Calculated properties

- 3C-SiC (F-43m), C on Si's site next to O on C's site, 3C polytype, charge +1, spin 1/2, about C3v symmetry, nucleus: C with 4 Si at 1.88 to 1.89 Å, 5.13 Å from the atom with the most spin: r²SCAN on HSE06 geometries net spin on the atom (in its Voronoi cell) 0.002 electrons
- monoclinic HfO2 (P21/c), Lu on Hf's site, charge 0, spin 1/2, about C1 symmetry, nucleus: Hf with 7 O at 2.04 to 2.22 Å, 2.21 Å from the atom with the most spin: PBEsol on HSE06 geometries (remark: a lower, rearranged state exists) net spin on the atom (in its Voronoi cell) -0.008 electrons